DFT results

According to HSE06, a sheet of Mn2SSe2 (two layers, turned 180°, Se over S) has a N(E) within ~0.2 eV of EF of 0.194 states/eV per atom, a spin polarisation near the Fermi level of 100 % and a maximum local spin moment of 4.220 μB. At the LDA level, a freestanding sheet of TaS2 (tantalum disulfide) (two layers, parallel, S over S) shows a N(E) within ~0.2 eV of EF of 0.783 states/eV per atom. At the r2SCAN+D3(BJ) level, a freestanding sheet of Ni3GaTe2 (two layers, parallel, Te over Te) shows a N(E) within ~0.2 eV of EF of 0.586 states/eV per atom and an interlayer binding energy Eb of the two sheets of 0.359 J m⁻². According to SG4, a sheet of HfBiTe (two layers, turned 180°, Te over Bi) has a N(E) within ~0.2 eV of EF of 0.463 states/eV per atom. At the r2SCAN+D3(BJ) level, a freestanding sheet of Ti2PSe2 (two layers, turned 180°, Se over P) shows a N(E) within ~0.2 eV of EF of 0.387 states/eV per atom and an interlayer binding energy Eb of the two sheets of 0.472 J m⁻². At the LDA level, a freestanding sheet of MnSeTe (two layers, turned 180°, Se over Se) shows a N(E) within ~0.2 eV of EF of 0.598 states/eV per atom, a spin polarisation near the Fermi level of -17.58 % and a maximum local spin moment of 2.911 μB. At the rVV10 level, a freestanding sheet of PbSnSe2 (two layers, parallel, Pb over Sn) shows a N(E) within ~0.2 eV of EF of 0.362 states/eV per atom and an interlayer binding energy Eb of the two sheets of 0.660 J m⁻².